According to PBEsol, lithium aluminate [#92] has a calculated smallest direct gap of 4.628 eV.
According to PBEsol+D3(BJ), an atomically thin sheet of In3Al2GaSe6 (remark: doubtful) has an electron affinity of 4.1 eV.
According to r2SCAN, PtAu [#221] has a volume of 16 Å³ per atom.
At the AM05 level, barium monoferrite (BaFe2S4) shows a hole mass (harmonic mean over directions) of 1.620 m_e and a largest spin moment on one atom of 2.674 μB.
According to PBE, cubic tantalum carbide ((001) in-plane biaxial strain of -3%) (remark: without LO-TO splitting) has a top optical phonon of 641 cm⁻¹.
At the r2SCAN level, kappa-Fe3AlC [#221] (remark: doubtful) shows a volume of 11 Å³ per atom.
At the PBEsol level, GaBiO4 [#152] shows a calculated band gap of 0.9 eV.
At the PBE level, Mg7ZnO8 [#10] shows a shortest distance from O to its first shell of neighbours of 2.109 Å and a longest distance from O to its first shell of neighbours of 2.161 Å.
At the PBE level, Mn4CoB2Si [#140] shows a volume of 10 Å³ per atom.
According to rSCAN, WMoN2 [#164] (-0.5% [0001] uniaxial strain) has a density of states within about 0.2 eV of the Fermi level of 0.415 states/eV per atom and a mean Fermi velocity of 7.665 10⁵ m/s.
According to LDA, Pt2Al [#194] has a calculated band gap of 0.0 eV.
At the PBEsol level, AlAs [Pa-3] shows a hole mass (harmonic mean over directions) of 0.110 m_e, a shear modulus (Hill average) of 42.34 GPa, a Young's modulus (Hill average) of 106.1 GPa, an elastic constant C11 of 124.9 GPa and an elastic constant C12 of 45.05 GPa. Measurements on AlAs (F-43m) find a shear modulus of 42.4 GPa and a Young's modulus of 116 GPa.
According to rSCAN, LaFe3B4O12 [R32] (-0.75% biaxial strain in the (0001) plane) (remark: not the ground state; doubtful) has a hole mass (harmonic mean over directions) of 2.522 m_e.
At the PET-OMat-S (machine-learned potential) level, Zn2As2O7 [C2/m] (-2% biaxial strain in the (010) plane) shows an energy relative to the unstrained cell of 4.400 meV/atom and a mean in-plane stress, positive in tension of -2.821 GPa.
According to PBE+D3(BJ), TiPt2Se6 [#164] has a density of states within about 0.2 eV of the Fermi level of 0.278 states/eV per atom.
According to revTPSS, InAgZr2O6 [#121] (in the InAgTi2O6 lattice) has a hole mass (harmonic mean over directions) of 2.263 m_e.
At the PBEsol level, TaVS5 [#107] (at 2 GPa) shows a density of states within about 0.2 eV of the Fermi level of 0.545 states/eV per atom.
At the AM05 level, CrFeAs [P-62m] (remark: not the ground state; doubtful: it includes the strain energy of another functional's geometry) shows an energy of formation of -0.1 eV per atom.
According to r2SCAN+D3(BJ)-ATM, a sheet of GaSe (-3% uniaxial strain in its plane, at right angles to a shortest lattice vector) (remark: without LO-TO splitting) has a top optical phonon of 315 cm⁻¹.
According to PBEsol, Sc4In2GaAlN8 [#8] (+1.5% [010] uniaxial strain) has a longest distance from N to its first shell of neighbours of 2.343 Å and a mean transverse strain of -0.322 %.
According to PBEsol, In3Al2Sb5 [#44] has a density of 5.197 g/cm³, a mean distance to the nearest neighbour of 2.710 Å, a lattice constant a of 4.504 Å, a lattice constant b of 22.48 Å, a lattice constant c of 6.357 Å and a mean distance from the Sb site to its 4 nearest neighbours of 2.756 Å.
At the MACE-MPA-0 (machine-learned potential) level, Y2MoN2O2 [#187] shows a lowest optical phonon at the zone centre (negative if imaginary) of -112.7 cm⁻¹.
At the PBEsol level, Na2PdC2 [#164] shows an elastic constant C33 of 379.7 GPa, an elastic constant C44 of 9.26 GPa, a Poisson's ratio (Hill average) of 0.306, a longitudinal speed of sound in a polycrystal of 4.876 km/s, a transverse speed of sound in a polycrystal of 2.577 km/s and an elastic Debye temperature of 327.8 K.
According to PET-MAD-S 1.6 (machine-learned potential), ScTlGe [#216] has a volume of 26 Å³ per atom.